Simulation summary

orthorhombic CaTiO3 (Pnma), (100) surface by band alignment (HSE06, as a correction to r²SCAN+rVV10) (remark: about 0.3 eV less on a face of like energy) → HSE06 hole barrier Φ_h from Si at the lowest-energy surface 2.08 eV